Computed values

Compound; Space group; System; Functional; Mean radial displacement of the defect's first coordination shell (positive outward) [Å]; Largest host-atom relaxation distance [Å]
TaNb₂C₃ (tantalum niobium carbide); Immm; V(C)[0] defect (site 1 of 2), 30-atom host supercell; PBE; 0.089; 0.107
K₃AuGe₄ (potassium gold germanide); Pmmn; V(Ge)[0] defect (site 2 of 2), 32-atom host supercell; r2SCAN; -0.051; 0.531
SrCu₄As₂ (strontium copper arsenide); R-3m; V(Cu)[0] defect (next to 4 As and 6 Cu), 28-atom host supercell; r2SCAN; -0.074; 0.154
antifluorite sodium telluride; -; Na(Te)[0] defect, 24-atom host supercell; PBEsol; 0.159; 0.159
intermetallic Nb₂W₃; I4/mmm; W(Nb)[0] defect, 25-atom host supercell; r2SCAN; -0.018; 0.019
TiCuAl2; P4/mmm; neutral Cu vacancy, 32-atom cell; PBEsol; -0.036; 0.069
Sc₂InGaN₄ (scandium indium gallium nitride); R-3m; V(Sc)[0] defect, 32-atom host supercell; PBEsol; 0.117; 0.128
MgCu2-type SrAl₂; Fd-3m; V(Sr)[0] defect, 24-atom host supercell; PBEsol; -0.027; 0.228